Calculated properties

When Hf24VGe15 (space group Imm2) is calculated with r²SCAN, the formation energy from the elements is -0.69 eV atom⁻¹.

When CuBe7Sn8As16 (space group I-4) is calculated with r2SCANh, the formation energy from the elements is -0.23 eV atom⁻¹.

We ran r2SCAN+rVV10 on Ba1 Ga2 Se4 (space group P4/nbm) and found that its formation energy from the elements is -1.27 eV atom⁻¹.

When In1 Ir1 Lu2 (space group Fm-3m) is calculated with r2SCAN+rVV10, the formation energy from the elements is -0.69 eV atom⁻¹.

We ran r²SCAN on Bi2 Hf1 Mg1 O6 (space group R3) and found that its formation energy from the elements is -2.34 eV atom⁻¹.

We ran r²SCAN on LaGa2Al2 (space group I4/mmm) (no spin) and found that its formation energy from the elements is -0.55 eV atom⁻¹.

When Ca14 Cd1 O16 Zn1 (space group P4/mmm) is calculated with HSE, the formation energy from the elements is -2.76 eV atom⁻¹.

We ran r²SCAN on Cs2 F6 Nb1 (space group P-3m1) and found that its formation energy from the elements is -3.28 eV atom⁻¹.

When Al1 Ga1 Se1 Te2 (space group Cc) is calculated with HSE, the formation energy from the elements is -0.60 eV atom⁻¹.

When Nb36N37 (space group P-6m2) (no spin) is calculated with r²SCAN, the formation energy from the elements is -1.23 eV atom⁻¹.

When B2 C2 Mg1 (space group Pnnm) is calculated with HSE, the formation energy from the elements is -0.17 eV atom⁻¹.

When TaSbO5 (space group C2/c) is calculated with r²SCAN, the formation energy from the elements is -2.26 eV atom⁻¹.